Computed values

K6SbO5Br (F-43m) was studied in r2SCAN+rVV10, where its volume per atom equals 25 A^3/atom.
Within r2SCAN meta-GGA, La2NiIr3Ga4 (P-4m2) is found to have a volume per atom of 19 A^3/atom.